Crystal, System, Functional, Remark, "Infrared intensity (per cell, field normal to the surface) [km/mol]"
α-cristobalite SiO2(101) with 4.9 single silanols per nm², "band of the bend of OH bonded to Si (mixed with the motion of the slab's own bonds; Si-O stretch of OH bonded to Si; 2 modes per cell) at the reacting site before the step O-H* + SiH2I2 → O-SiH2I* + HI, 1.6 nm² cell", rev-vdW-DF2, not checked against measurements, 11
bare silicon (001) surface with a 2×1 reconstruction, "band of the symmetric B-H stretch of BH2 bonded to Si (one mode per cell) at the reacting site after the step BH3(g) → BH2* + H* (at the two atoms of one dimer (bare Si and bare Si)), A_cell = 2.4 nm²", r²SCAN+rVV10, "not checked against measurements; this method's intensities are noisy on Si and Ge, and weak ones by twofold or more; the product may have lower forms", 29